compound  system  functional  remark  interaction energy (0.9 Å apart) [eV]  interaction energy (1 Å apart) [eV]  interaction energy (1.1 Å apart) [eV]  interaction energy (1.2 Å apart) [eV]  interaction energy (1.3 Å apart) [eV]  interaction energy (1.4 Å apart) [eV]
isolated N⁰–Ca⁰ atom pair  lowest state found, referenced to the free atoms  scalar-relativistic LDA  not checked against measurements  36.91  20.41  11.14  5.784  2.502  0.342